According to r²SCAN+D3(BJ), a sheet of Hf4NbS10 in C2/m (1 layer) has an average nearest-neighbour interatomic distance of 2.520 angstrom, a thickness t measured between outermost atomic centres of 2.966 angstrom, a cell parameter a of 3.579 angstrom and a b of 31.09 angstrom. According to DFT-PBEsol, the CdNaPS4(100) surface in I-4 (film 12.8 angstroms in thickness) has an average nearest-neighbour interatomic distance of 2.210 angstrom, a slab thickness between the outermost nuclei of 11.58 angstrom and a minimum interatomic distance of 1.970 angstrom. According to DFT (r2SCAN), the Mo3V(010) surface in Immm (film 8.7 angstroms in thickness) has an average nearest-neighbour interatomic distance of 2.619 angstrom, a slab thickness between the outermost nuclei of 6.465 angstrom and a minimum interatomic distance of 2.591 angstrom. At the DFT (r2SCAN) level, the AgAuPdY(100) surface in I-4m2 (film 4.2 angstroms in thickness) shows an average nearest-neighbour interatomic distance of 2.813 angstrom, a slab thickness between the outermost nuclei of 2.629 angstrom and a minimum interatomic distance of 2.788 angstrom. At the DFT (r2SCAN) level, the Pd11V(010) surface in Cmmm (film 11.6 angstroms in thickness) shows an average nearest-neighbour interatomic distance of 2.675 angstrom, a slab thickness between the outermost nuclei of 9.667 angstrom and a minimum interatomic distance of 2.622 angstrom. At the DFT (r2SCAN) level, the PtCaAs(11-20) surface in P-6m2 (film 8.4 angstroms in thickness) shows an average nearest-neighbour interatomic distance of 2.596 angstrom, a slab thickness between the outermost nuclei of 6.908 angstrom and a minimum interatomic distance of 2.375 angstrom. According to DFT-PBEsol, the Zn2NBr(100) surface in Pna21 (film 9.3 angstroms in thickness) has an average nearest-neighbour interatomic distance of 1.995 angstrom, a slab thickness between the outermost nuclei of 7.671 angstrom and a minimum interatomic distance of 1.809 angstrom. At the DFT (r2SCAN) level, the Ir4Ti4Zr5(110) surface in I4/m (film 7.5 angstroms in thickness) shows an average nearest-neighbour interatomic distance of 2.619 angstrom, a slab thickness between the outermost nuclei of 6.732 angstrom and a minimum interatomic distance of 2.524 angstrom. At the DFT (r2SCAN) level, the Cu2BaSb2(100) surface in P4/nmm (film 9.3 angstroms in thickness) shows an average nearest-neighbour interatomic distance of 2.766 angstrom, a slab thickness between the outermost nuclei of 7.334 angstrom and a minimum interatomic distance of 2.568 angstrom. At the hybrid DFT (HSE06) level, the Zn2MgTe3(100) surface in I-4m2 (film 6.5 angstroms in thickness) shows an average nearest-neighbour interatomic distance of 2.649 angstrom, a slab thickness between the outermost nuclei of 4.791 angstrom and a minimum interatomic distance of 2.607 angstrom. At the DFT-PBEsol level, the (110) surface of CrMn2Al in P4/mmm (8.0 Å film) (remark: doubtful) shows an average nearest-neighbour interatomic distance of 2.381 angstrom, a slab thickness between the outermost nuclei of 6.580 angstrom and a minimum interatomic distance of 2.329 angstrom. According to DFT (r2SCAN), the Cd4S3Se(010) surface in C2/m (film 5.8 angstroms in thickness) has an average nearest-neighbour interatomic distance of 2.679 angstrom, a slab thickness between the outermost nuclei of 4.029 angstrom and a minimum interatomic distance of 2.634 angstrom. At the DFT (r2SCAN) level, the (110) surface of Ca4YSe5 in I4/mmm (11.6 Å film) shows an average nearest-neighbour interatomic distance of 2.882 angstrom, a slab thickness between the outermost nuclei of 9.025 angstrom and a minimum interatomic distance of 2.724 angstrom. At the DFT (r2SCAN) level, the Pd2CaGeSi(100) surface in I4mm (film 6.3 angstroms in thickness) shows an average nearest-neighbour interatomic distance of 2.529 angstrom, a slab thickness between the outermost nuclei of 4.579 angstrom and a minimum interatomic distance of 2.336 angstrom. According to DFT (r2SCAN), the (11-20) surface of VTa2NbC4 in R3m (4.6 Å film) has an average nearest-neighbour interatomic distance of 2.115 angstrom, a slab thickness between the outermost nuclei of 3.216 angstrom and a minimum interatomic distance of 2.000 angstrom. According to DFT (r2SCAN), the In2AuBaGe(100) surface in I4mm (film 9.3 angstroms in thickness) has an average nearest-neighbour interatomic distance of 2.858 angstrom, a slab thickness between the outermost nuclei of 7.524 angstrom and a minimum interatomic distance of 2.558 angstrom. At the DFT (r2SCAN) level, the ZnSr4Ba(110) surface in P4/mmm (film 8.5 angstroms in thickness) shows an average nearest-neighbour interatomic distance of 3.759 angstrom, a slab thickness between the outermost nuclei of 6.493 angstrom and a minimum interatomic distance of 3.239 angstrom. According to DFT (r2SCAN), the NiHf4Ge(100) surface in I422 (film 6.5 angstroms in thickness) has an average nearest-neighbour interatomic distance of 2.642 angstrom, a slab thickness between the outermost nuclei of 4.775 angstrom and a minimum interatomic distance of 2.568 angstrom. At the DFT (r2SCAN) level, the Al2PtIrMg4(11-20) surface in P-6m2 (film 4.3 angstroms in thickness) shows an average nearest-neighbour interatomic distance of 2.578 angstrom, a slab thickness between the outermost nuclei of 2.573 angstrom and a minimum interatomic distance of 2.357 angstrom. At the DFT (r2SCAN) level, the (110) surface of V2Al3 in P4/m (8.5 Å film) shows an average nearest-neighbour interatomic distance of 2.587 angstrom, a slab thickness between the outermost nuclei of 7.809 angstrom and a minimum interatomic distance of 2.427 angstrom. At the DFT (r2SCAN) level, the (110) surface of Mg3RhCu2 in P4/mmm (8.9 Å film) shows an average nearest-neighbour interatomic distance of 2.622 angstrom, a slab thickness between the outermost nuclei of 7.072 angstrom and a minimum interatomic distance of 2.568 angstrom. According to hybrid DFT (HSE06), the CuLi5O4(100) surface in P-1 (film 6.6 angstroms in thickness) has an average nearest-neighbour interatomic distance of 1.856 angstrom, a slab thickness between the outermost nuclei of 5.141 angstrom and a minimum interatomic distance of 1.796 angstrom. At the DFT-PBEsol level, the GaCuMn(11-20) surface in P-6m2 (film 8.1 angstroms in thickness) shows an average nearest-neighbour interatomic distance of 2.460 angstrom, a slab thickness between the outermost nuclei of 6.440 angstrom and a minimum interatomic distance of 2.328 angstrom. According to DFT (r2SCAN), the AlCu4Ni2(11-20) surface in R3m (film 5.1 angstroms in thickness) has an average nearest-neighbour interatomic distance of 2.395 angstrom, a slab thickness between the outermost nuclei of 4.301 angstrom and a minimum interatomic distance of 2.322 angstrom.